DFT results

HSE06 gives V2Ni10AsP [I4/mmm] (remark: doubtful: it includes the strain energy of another functional's geometry) an energy relative to the composition-weighted average of VNi₅As and VNi₅P in their P4/mmm forms of 0.268 meV per atom.